- HfTa2C3 (Immm), -1.5% biaxial strain in the (001) plane, other dimensions held: PET-OMAD-S (machine-learned potential) total energy per atom referenced to zero strain 11.11 meV per atom, mean in-plane stress σ∥ (positive = tensile) -10.88 GPa
- GeSb₂Se₄, two-dimensional structure: GGA-PBE (remark: doubtful) ionisation energy 5.70 eV
- ordered In₀.₅Al₀.₅Sb (R3m): GGA-PBE calculated bandgap energy 0.25 eV
- fluorite-type CoSi2 (Fm-3m): PET-MAD-S 1.6 (machine-learned potential) (remark: without LO-TO splitting) highest phonon wavenumber at q = 0 (without LO–TO splitting) 305 1/cm